Simulation summary

At the r2SCAN+rVV10 level, initially clean Cu(111) after adsorption of 18.2 Br atoms per nm² (lateral cell area of 0.66 nm²) (remark: a lower structure may exist; a rebuilt layer, which a real surface needn't reach; from a provisional projection) shows a mean ICOHP of the intact back bonds to Cu after the modification (lifted surface Cu bonded to 3 Br of the added atoms) of -0.39 eV.